Computed values

At the BEEF-vdW level, Sr2ZnCdO2Te2 (Cm, no. 8) shows an E_form of -1.60 eV/atom. According to MACE-MPA-0 (machine-learned potential), LaLuScAg3 (I4/mmm, no. 139) has an E_form of -0.30 eV/atom.